Crystal & Method & Remark & Result \\
\hline
the gas-phase protolysis Ta(CH3)3(OH)Cl + H2O → Ta(CH3)3(OH)2 + HCl & PBE0-D3(BJ)//ωB97X-D3(BJ) & the same calculation in ωB97M-V missed its lab check on transition metals' reaction enthalpies & enthalpy change of the reaction at 298 K 23.3 kJ/mol \\
gas-phase conversion of Al(CH3)2Cl to Al(CH3)BrCl via protonolysis by HBr with release of CH4 & ωB97M-V//ωB97X-D3(BJ) & - & enthalpy change of the reaction at 298 K -153.8 kJ/mol; Gibbs free energy change for the reaction at 100 °C and 1 bar -150.4 kJ/mol; Gibbs free energy change for the reaction at 200 °C and 1 bar -149.5 kJ/mol; Gibbs free energy change for the reaction at 300 °C and 1 bar -148.5 kJ/mol; Gibbs free energy change for the reaction at 400 °C and 1 bar -147.3 kJ/mol \\